First-principles data

formula, symmetry, system, method, lowest optical phonon at the zone centre (negative if imaginary) [cm⁻¹]
Ca3MoO6, R-3, -, PET-OMat-S (machine-learned potential), 113.9
monoclinic ordered In₀.₂Al₀.₈As₀.₄Sb₀.₆, No. 8, uniaxial strain ∥ [010]: +1%, r2SCAN meta-GGA, 46.15
orthorhombic Sr-Ag-Mg compound Sr₂AgMg, No. 38, -, r2SCAN meta-GGA, 68.32
trigonal NbWS₃Te, No. 156, -, HSE06+D3(BJ), 35.50